HSE06 hybrid DFT run on K₃Tb₂DySe₆ in C2/m, monoclinic (remark: 4f levels left out) finished: computed band gap = 2.69 eV
HSE06 hybrid DFT run on NiSnTeO₆ in P3̄1c, trigonal finished: computed band gap = 2.32 eV